[DD-RSH-CAM] t-HfO2, Se_{O} (remark: this charge state isn't settled): r_min(Se–Hf), charge state q = -2 = 2.51 Å, off-centre displacement of the Se atom at charge -2 = 0.35 Å, r_min(Se–Hf), charge state q = -3 = 2.53 Å, off-centre displacement of the Se atom at charge -3 = 0.35 Å